polar Pca2_1 Hf0.5Zr0.5O2(001) slab between the Ti faces of two TiN(111) electrodes shorted together, 8 cation monolayers, chemically ordered, rocksalt TiN epitaxially strained to the ferroelectric, atomically sharp interfaces, monodomain, P referenced to the Fm-3m fluorite phase / PBEsol with a finer k-mesh on r2SCAN+rVV10 geometries (remark: the same calculation in HSE06 missed its lab check; the film became distorted at an interface) / electron barrier (interface that the polarization points away from) 0.77 eV / electron barrier (interface that the polarization points toward) 0.32 eV
(0001)-oriented wurtzite Al0.67Sc0.33N between shorted (110)-oriented molybdenum electrodes, 8 cation planes thick, ordered alloy with zigzag chains of the rarer cation, bcc Mo strained to fit the film, abrupt single-domain model, with Sc in place of all the outermost cations at its top interface, polarized toward the top interface / TASK on r2SCAN+rVV10 geometries (remark: the same calculation in HSE06 missed its lab check) / electron barrier (interface that the polarization points away from) 1.34 eV / electron barrier (interface that the polarization points toward) 2.69 eV / hole barrier (interface that the polarization points away from) 2.69 eV / hole barrier (interface that the polarization points toward) 1.34 eV